Simulation summary

With rVV10+U+SOC, we obtain for tetragonal CeSnO4 (cerium tin oxide) (P4/mmm) ((001) in-plane biaxial strain of -4.5%) an elastic strain energy of 70.54 meV/atom and an average in-plane stress (tensile positive) of -20.90 GPa.
Calculations on TiW2TaSi4 (Pmm2) with vdW-DF2 yield an average volume per atom of 16 Å³ per atom.
Calculations on tetragonal BaN2 (barium diazenide) (I4/mmm) with GAM yield an in-plane ρ0 × λ (⊥ c) of 16.55 10⁻¹⁶ Ω m² and a ρλ along the c-axis of 7.663 10⁻¹⁶ Ω m².
With DFT (LDA), we obtain for tetragonal Ti4RhCu3 intermetallic (P4mm) a mean density of states in a window of roughly ±0.2 eV centred on EF of 0.665 states/eV per atom.